First-principles data

crystal; space group; case; method; specific surface energy [J m⁻²]
ScZrTc4; P63mc; (10-12) surface; r2SCAN meta-GGA; 2.6
GaSr₂GeO₆; Fm-3m; (211) face; r2SCAN+rVV10; 1.2
Na2SbBr5; C2; (31-1) surface; r2SCAN+rVV10; 0.2
ZnRh₈GeSi₂; Pm; (210) face; r2SCAN meta-GGA; 1.9